- Fe₄Ru (Fmmm, #69): MACE-MPA-0 (machine-learned potential) shear modulus (Hill average) 72.56 GPa, Young's modulus (Hill average) 195.0 GPa, Poisson's ratio (Hill average) 0.344, longitudinal speed of sound in a polycrystal 5.945 km/s, transverse speed of sound in a polycrystal 2.900 km/s, elastic Debye temperature 418.1 K
- As₂GaIn₂P (Imm2, #44): SevenNet-0 (machine-learned potential) shear modulus (Hill average) 22.46 GPa, Young's modulus (Hill average) 58.91 GPa
- MoN₂W (P6₃/mmc, #194): PET-MAD-S 1.6 (machine-learned potential) shear modulus (Hill average) 169.4 GPa, Young's modulus (Hill average) 427.5 GPa, elastic constant C11 489.6 GPa, elastic constant C12 215.7 GPa, elastic constant C13 171.3 GPa, elastic constant C33 596.6 GPa
- KLiO₆Ta₂ (Cmmm, #65): MACE-MPA-0+D3(BJ) (machine-learned potential) shear modulus (Hill average) 102.2 GPa, Young's modulus (Hill average) 245.3 GPa, Poisson's ratio (Hill average) 0.200, longitudinal speed of sound in a polycrystal 6.364 km/s, transverse speed of sound in a polycrystal 3.897 km/s, elastic Debye temperature 553.0 K